orthorhombic Ag3Au4(010) surface in Immm, 10.2 Å film; r2SCAN; γ_surf 1.06 J m⁻²